According to PBE0-D3(BJ)/SMD//B3LYP-D4, the aqueous cleavage of the Zn-O bond of Zn(OH)(H2O)2-OZn(OH)(H2O)2 (a cluster model of an oxide of In, Ga, Zn or Sn, such as IGZO or ITO) by HF2⁻ with NH4⁺ (reactants plus 3 explicit H2O, preformed etchant complex conc. 1 M, incoming group attaches to the metal first) (remark: this method missed its lab check; the change with temperature is unreliable; the metal has fewer neighbors than in many solids, so may react far more easily than its film; the metal may hold too few waters; ωB97M-V's barriers on metals are below measured ones; forms with a further bridge, which can be much lower, were left out) has a log10 of the Eyring rate per bond in s⁻¹ (80 °C, 1 mol/L of preassociated etchant) of 2.5. According to r2SCAN+rVV10, a shorted capacitor of wurtzite Al0.67Sc0.33N (0001) on Pt(111) and under Pd(111) (8 cation planes thick, ordered alloy with zigzag chains of the rarer cation, fcc Pt and fcc Pd strained to fit the film, abrupt single-domain model, polarized toward the top interface, planes counted from the interface that the polarization points away from) (remark: not checked against measurements) has a mean cation Bader charge in cation plane 1 of 2.23 e, a mean cation Bader charge in cation plane 2 of 2.23 e, a mean cation Bader charge in cation plane 3 of 2.23 e, a mean cation Bader charge in cation plane 4 of 2.23 e, a mean cation Bader charge in cation plane 5 of 2.23 e and a mean cation Bader charge in cation plane 6 of 2.23 e. At the PBEsol level, the band of the symmetric C-H stretch of CH3 bonded to Si (3 modes per cell) at the reacting site after the step O-H* + SiMe3(NMe2) → O-SiMe3* + HNMe2 on La2O3(0001) (hexagonal, hydroxylated, 10.0 OH/nm²) (A_cell = 1.2 nm²) (remark: one of several forms of this termination; the product may have lower forms) shows a mean length of the stretching bonds of 1.105 Å. According to r2SCAN, the F_O defect in a-In-Ga-O (In/Ga = 1/2) (fluoride-type F with two Ga nearest neighbors (1.94, 2.03 Å), defect in the +1 state) (remark: a learned potential made the glass; it settled at another place or with other bonds) has a highest harmonic wavenumber of the defect's atoms, with the host held of 446 cm-1 and a Bader charge of that F of -0.81 e. According to r2SCAN, a Ga atom (with a share of the trapped electrons; neighbours O at 1.88, 1.91, 2.03 and 2.16 Å; nearest metal Ga at 2.44 Å; 1.58 Å from the defect) at an O vacancy (charge 0; the missing O was bonded to 1 In and 2 Ga; nearest metals Ga at 1.6 Å, Ga at 1.8 Å, In at 2.5 Å, Ga at 3.0 Å and Zn at 3.2 Å) in amorphous In-Ga-Zn oxide (In:Ga:Zn = 1:3:2) (remark: such values missed their lab check; a learned potential made the glass) has a quadrupole coupling C_Q of ⁷¹Ga of -14.9 MHz and a field-gradient asymmetry η of 0.57. At the r2SCAN+rVV10 level, rs-AlN with 4.17 cation% Be and 4.17 cation% Zr (unstressed, disorder represented by a single Al44Be2Zr2N48 quasirandom cell) shows a volume per cation site of 16.83 Å³. At the r2SCAN with semicore states level, an O atom (bonded to 2 In and 2 Zn at 2.00 to 2.52 Å) in non-crystalline In–Ga–Zn oxide with [In]:[Ga]:[Zn] = 5:1:6 (defect-free, melt-quenched sample 6) (remark: such values missed their lab check; a learned potential made the glass) shows a quadrupole coupling C_Q of ¹⁷O of 6.40 MHz. According to PBEsol ΔSCF on r2SCAN+rVV10 geometries, a Ru atom (bonded to 4 O) of intact adsorbed RuO4 on Si(110), with one H on each top Si atom (coverage 0.80 per nm²) (remark: not checked against measurements; at best metastable, as a reacted form is lower; a bond of the surface opens; less sure, as electrons probably drifted into a level that the hole pulls down; less sure for a transition metal in a compound) has a core-level Ru 3d5/2 binding-energy shift (relative to Ru bonded to 4 O in gaseous RuO4) of -6.63 eV. According to r2SCAN+rVV10, the band of the scissor of OH2 bonded to Mg (one mode per cell) at the reacting site before the step Mg-O-H* + Hf(NMe2)4 → Mg-O-Hf(NMe2)3* + HNMe2 (earlier: MgCp2 binds at O-H and loses Cp as CpH, then H2O replaces the grafted group's Cp with OH, releasing CpH) on alpha-cristobalite SiO2 (101) surface carrying 4.9 × 10¹⁴ single silanols/cm² (A_cell = 1.6 nm²) (remark: such values missed their lab check in r2SCAN+rVV10; other bonds also changed, which the equation doesn't show) has a harmonic wavenumber of 1624 cm-1 and a harmonic wavenumber with D in place of H of 1188 cm-1. At the RPBE//rev-vdW-DF2 level, the reaction Al(N(CH3)2)* → Al* + N(CH3)2* on Al/Rh-terminated RhAl(110) precovered with 4.0 Cl per nm² (1.01 nm² cell) (remark: the barrier may be too high, as the path starts above the reactants' lowest state; the layer rearranges into a higher form than its reference, and a lower one may exist) shows an activation barrier from the adsorbed reactant of 2.17 eV and an energy of the transition state less that on the clean surface, both relative to the gas of 0.56 eV. At the r2SCAN+rVV10//rev-vdW-DF2 level, the surface reaction COOH_ads → CO2_ads + H_ads on single-crystal Ir(100) (remark: the same calculation in rev-vdW-DF2 missed its lab check) shows an activation barrier from the adsorbed reactant of 1.15 eV. According to HISS, an N dangling bond (backed by two Ga and one Al) near the interface of Si3N4 on the polar faces of Al0.25Ga0.75N (1.1 Å into the Al0.25Ga0.75N from interface 2, the N face, (000-1), of Al0.25Ga0.75N against Si3N4) (remark: one site in one model; the same calculation in HSE06 failed its lab check on Si and SiC) has a transition level above valence band of Al0.25Ga0.75N (0/-1) of 2.05 eV. According to HSE06, substitutional Os on the Zr site in baddeleyite (ZrO2) (charge 0, spin 1, about C1 symmetry, nucleus: Zr with 7 O at 2.04 to 2.31 Å, 3.41 Å from the atom with the most spin) (remark: hardly checked against measurements for such a metal; the isotropic part is numerically unsure by about 3 MHz; the isotropic part lacks core polarization) has a principal ⁹¹Zr hyperfine value (smallest in size) of -5.50 MHz, a principal ⁹¹Zr hyperfine value (middle in size) of -6.00 MHz and a principal ⁹¹Zr hyperfine value (largest in size) of -7.45 MHz. According to DD-RSH-CAM, interstitial Ag in rock-salt PbSe has a distance from the Ag atom to its nearest neighbour, Se (charge +1) of 2.70 Å. According to r2SCAN-D4//ωB97X-D3(BJ), gaseous Fe(CO)3(py)⁻ (doublet, anion of: tricarbonyl(pyridine)iron) has an electronic energy of the quartet relative to the doublet of 0.64 eV. At the HSE06 level, substitutional Cd on the Al site in wurtzite AlN (space group P63mc) (charge 0, spin 1/2, about C3v symmetry, nucleus: N with 3 Al at 1.83 to 1.87 Å and 1 Cd at 2.12 Å, 3.49 Å from the atom with the most spin, mean of 3 alike) shows an isotropic ¹⁴N hyperfine coupling a of 1.34 MHz, an axial ¹⁴N hyperfine coupling b (A∥ = a + 2b) of 3.14 MHz, a quadrupole coupling eQVzz/h of ¹⁴N of 1.21 MHz, a field-gradient asymmetry η of 0.32, a net spin on the atom (in its Voronoi cell) of 0.058 electrons and a net s spin on the atom (in its PAW sphere) of 0.001 electrons. According to r2SCAN+rVV10, the Mo/o-Hf0.5Zr0.5O2/Mo stack in short circuit ((001)-oriented Pca2_1 film, (110)-oriented metal) (8 cation planes thick, ordered alloy, bcc Mo strained to fit the film, single domain, polarization counted from cubic fluorite, with Ge in place of all the outermost cations at its top interface, polarized toward the top interface, planes counted from the interface that the polarization points away from) (remark: not checked against measurements; an interface reacted) has a mean cation Bader charge in cation plane 7 of 2.67 e and a mean cation Bader charge in cation plane 8 of 1.45 e. According to r2SCAN ΔSCF on HSE06 geometries, an O atom (bonded to 2 Ge at 1.76 Å with an angle of 125°; 4.2 Å from the defect's centre; 5.0 Å into the amorphous GeO2 from the interface) at a Ge dangling bond (backed by three O) (charge -1; 3.4 Å into the amorphous GeO2 from the interface) in a stack of GeO2/Ge(001) stack (remark: atoms' shifts narrowly missed their lab check; one small model of the interface) has a core-level O 1s binding-energy shift (relative to the same atom without the defect) of -0.43 eV. At the r2SCAN+rVV10 level, 1L-NbOI2 (NbOI2-type) (at -1% biaxial strain, uniform polarization reversal at fixed lattice, s is the path length over all atoms) (remark: not checked against measurements) shows a polar displacement of the metals along the metal-oxygen chain axis at s = 0.05 Å of 0.02 Å, a polar displacement of the metals along the metal-oxygen chain axis at s = 0.1 Å of -0.01 Å, a polar displacement of the metals along the metal-oxygen chain axis at s = 0.16 Å of -0.04 Å, a polar displacement of the metals along the metal-oxygen chain axis at s = 0.2 Å of -0.02 Å and a polar displacement of the metals along the metal-oxygen chain axis at s = 0.24 Å of 0.00 Å. According to r2SCAN on HSE06 geometries, substitutional vanadium on the Ga site in zinc-blende GaAs (space group F-43m) (charge -1, spin 3/2, about C3v symmetry, nucleus: V with 4 As at 2.50 to 2.51 Å, part of the defect and with the most spin) (remark: not checked against measurements) has a quadrupole coupling eQVzz/h of ⁵¹V of 5.55 MHz. At the rev-vdW-DF2 level, Nb_4 cluster on the bare buckled-dimer Ge(100) surface in its p(2×2) cell (lowest-lying isomer found, unreacted with the support) (remark: the same calculation in r2SCAN+rVV10 missed its lab check; an atom lies within the surface; the flat form isn't level) shows an energy per atom relative to the bulk metal of 0.79 eV. At the HSE06 on r2SCAN geometries level, an O atom (neighbours Ga at 1.88 Å (which has 3 O), Zn at 1.93 Å (4 O), In at 2.14 Å (6 O); 2.49 Å from the defect) at an O vacancy holding one H (charge -1; as H on metal; the missing O was bonded to 2 In and 2 Ga; nearest metals Ga at 1.6 Å, In at 2.1 Å, Ga at 2.2 Å, In at 2.8 Å and Zn at 3.4 Å) in non-crystalline In–Ga–Zn oxide with [In]:[Ga]:[Zn] = 3:2:1 (remark: such values missed their lab check; a learned potential made the glass; it may ionize in a larger cell; metals trap two of the electrons, and in HSE06 such forms are almost never as stable as charge +1) shows a quadrupole coupling C_Q of ¹⁷O of 4.32 MHz and a field-gradient asymmetry η of 0.39. At the r2SCAN level, an In atom (with a share of the trapped electrons; neighbours O at 2.16, 2.18, 2.27 and 2.38 Å; nearest metal Zn at 2.67 Å; 1.72 Å from the defect) at an O vacancy with one H 2.6 Å away (charge -1; as H on metal; the missing O was bonded to 2 In and 1 Zn; the metals nearest to the vacant site are Zn at 1.7 Å, In at 1.7 Å, In at 1.9 Å, In at 3.2 Å and Zn at 3.7 Å) in amorphous In-Zn mixed oxide with a molar In-to-Zn ratio of 1:2 (remark: not checked against measurements; a learned potential made the glass; metals trap two of the electrons, and in HSE06 such forms are almost never as stable as charge +1; without the cell's charged background, about 0.2 eV higher per unit of positive charge; with the core hole its sign may differ) shows an initial-state In 1s binding-energy shift (relative to its element's mean in the defect-free film) of 0.53 eV and an initial-state In 1s binding-energy shift (relative to the same atom without the defect) of 0.60 eV. According to r2SCAN+rVV10 on r2SCAN geometries, cleavage fracture on (01-12) planes in Li1 O3 Ta1 (space group R3c) (LiNbO3 prototype, cleavage through the 1.03 Å interlayer gap, complementary Li and O terminations) (remark: not checked against measurements) has a peak traction (in rigid separation, estimated at r2SCAN's peak opening) of 26.5 GPa.